crystal, case, theory, remark, d_min(N–Ti) [Å], largest bond length d(N–Ti) [Å], r(N_surf–Mg_ads) [Å]
clean TiN(100) surface, "surface N atom (bonded to 5 Ti, and to Mg of the adsorbate; 0.1 Å above the adsorbate-free surface's top heavy atom) beside intact adsorbed MgCp2, coverage = 0.86/nm2", r2SCAN+rVV10, "partly dissociated, with a bond stretched by over 18%", 2.18, 2.23, 2.07